Computed values

According to PBEsol on HSE06 geometries, Sn on Hf's site next to W on Hf's site in monoclinic HfO2 [P21/c] (charge -1, spin 1/2, about C1 symmetry) (remark: this charge is never the stable one; may be spin-contaminated) has a net spin on all the Hf atoms of 0.02 electrons, a net spin on all the O atoms of 0.08 electrons, a net spin on all the Sn atoms of -0.21 electrons and a net spin on all the W atoms of 1.10 electrons.

At the r2SCAN+rVV10 level, polar o-phase (Pca21) Hf₀.₅Zr₀.₅O₂(001) with RuAl(110) top and bottom contacts shorted together (8 cation planes, ordered alloy, strained CsCl-type RuAl (film lattice), abrupt monodomain, P vs cubic fluorite, +1/2 F per outermost cation at the top interface, P away from the top interface) (remark: not checked against measurements; includes any change in the interface's reconstruction) shows an energy change from the stoichiometric interface (relative to F2 at 0 K, uncorrected) of -3.85 eV per F added.

According to harmonic transition-state theory on r2SCAN+rVV10//rev-vdW-DF2, the reaction Mo((CH3)3CN)2(N(CH3)2)2* → Mo(CH3C(CH2)(CH3)N)((CH3)3CN)(N(CH3)2)2* + H* on Si-terminated tetragonal MoSi2(112) precovered with 4.8 H per nm² (slab area 1.65 × 10⁻¹⁴ cm² per cell) (remark: the same calculation in rev-vdW-DF2 missed its lab check on clean surfaces' barriers; may be too fast, as any rise to the separated fragments isn't counted) has a log10 of the forward rate constant in s⁻¹ (200 °C) of -5.6, a log10 of the forward rate constant in s⁻¹ (300 °C) of -2.3, a log10 of the forward rate constant in s⁻¹ (400 °C) of 0.0 and a log10 of the reaction probability per collision from the gas (300 °C, if the layer doesn't block it) of 0.0.

According to r2SCAN-D4/SMD//B3LYP-D4, the aqueous cleavage of the Sn-O bond of Sn(OH)3-OSn(OH)2CH3 (a cluster model of a tin-oxo resist) by H2O2 (keeping its O-O bond) (1 M etchant, 3 more waters treated explicitly, bond from the metal to the incoming group forms first) (remark: this method missed its lab check; includes the metal's uptake of water; the metal may hold too few waters; forms with a further bridge, which can be much lower, were left out) has a Gibbs energy of the reactant complex relative to the separated reactants (25 °C) of -67.4 kJ/mol, a Gibbs energy of the first transition state relative to the separated reactants (Sn-O forms, 25 °C) of -35.4 kJ/mol, a Gibbs energy of the first intermediate relative to the separated reactants (with the bond whole and a new group other than water on the metal, 25 °C) of -61.3 kJ/mol, a Gibbs energy of the second intermediate relative to the separated reactants (with the bond whole and a new group other than water on the metal, 25 °C) of -63.2 kJ/mol, a Gibbs energy of the third transition state relative to the separated reactants (Sn-O breaks, 25 °C) of -23.7 kJ/mol and a Gibbs energy of the product complex relative to the separated reactants (25 °C) of -48.8 kJ/mol.